Calculated properties

- In₃SbTe₂ in Immm, no. 71: DFT (r2SCAN) density of states within about 0.2 eV of the Fermi level 0.283 states/eV per atom
- Ni₂B in P-62m, no. 189: N12 density of states within about 0.2 eV of the Fermi level 0.581 states/eV per atom
- TiPd in Pmma, no. 51, lattice parameters set to TiAg values: DFT (PBEsol) density of states within about 0.2 eV of the Fermi level 1.122 states/eV per atom, mean Fermi velocity 3.085 10⁵ m/s
- Sc₂Ni₂GeSi in P-6m2, no. 187: hybrid DFT (HSE06) (remark: doubtful) density of states within about 0.2 eV of the Fermi level 0.416 states/eV per atom